crystal & system & method & remark & lower limit of the log10 uptake rate ratio (H-terminated Si/SiO2) at 400 °C & lower limit of the log10 uptake rate ratio (H-terminated Si/SiO2) at 500 °C & lower limit of the log10 uptake rate ratio (H-terminated Si/SiO2) at 600 °C & upper bound on log₁₀[r_uptake(H-terminated Si)/r_uptake(SiO2)] at T = 400 °C & upper bound on log₁₀[r_uptake(H-terminated Si)/r_uptake(SiO2)] at T = 500 °C & upper bound on log₁₀[r_uptake(H-terminated Si)/r_uptake(SiO2)] at T = 600 °C \\
\hline
H-terminated Si(100)-(2×1) (one H per dimer atom) vs. a-SiO2 (4.1 OH/nm²) & initial uptake of BCl3 with no inhibitor, 10 Pa precursor partial pressure & transition-state theory on HSE06-D3(BJ)//r2SCAN+rVV10 (no better than guessing on published processes) & r2SCAN+rVV10 missed its lab check on sticking probabilities; first steps on ideal surfaces, not a film's selectivity; one patch of a glass that a learned potential made; the limits are for a further step that takes 1 s or no time; the slab has a lower form; this approach missed its lab check on selectivity & -15.0 & -14.2 & -14.1 & -5.3 & -4.6 & -4.0 \\